Computed values

Task: estimate the WC result for antimony replacing tellurium (7-fold site) in sodium manganese telluride Na<sub>6</sub>MnTe<sub>4</sub> (P6<sub>3</sub>mc) (doped with 12.5% antimony).
Answer: M<sub>tot</sub> per cell 9 Bohr magnetons and largest local spin magnetic moment μ<sub>spin</sub> 4.441 Bohr magnetons

Task: estimate the DFT-PBEsol result for oxygen replacing nitrogen in rhenium nitride tetrachloride (I4) (1 in every 4 substituted) (remark: doubtful: the moment doesn't fit the electron count, so bands are partly filled on this k-mesh).
Answer: M<sub>tot</sub> per cell 0.853 Bohr magnetons and largest local spin magnetic moment μ<sub>spin</sub> 0.538 Bohr magnetons

Q: What does DFT-PBE give for nitrogen replacing oxygen in silicon(IV) oxide (I4<sub>1</sub>/amd) (doped with 12.5% nitrogen)?
A: The M<sub>tot</sub> per cell is 1 Bohr magnetons.

Task: estimate the rev-vdW-DF2 result for copper replacing manganese in H<sub>2</sub>MnO<sub>2</sub> (C2/m) (1 in every 6 substituted).
Answer: M<sub>tot</sub> per cell 4 Bohr magnetons and largest local spin magnetic moment μ<sub>spin</sub> 4.458 Bohr magnetons